Simulation summary

## plumbous oxide (Ibam), (010) surface plane
r2SCAN results
specific surface energy: 0.14 J m-2

## HgP2 (Pna21), (011) surface plane
r2SCAN results
remark: may be polar
specific surface energy: 0.51 J m-2

## HfCrSbO6 (P42nm), (210) surface plane
r²SCAN+U results
remark: may be polar
specific surface energy: 1.72 J m-2

## W5Si9P (I4mm)
r2SCAN results
shear modulus of elasticity: 186 GPa
Young modulus: 440 GPa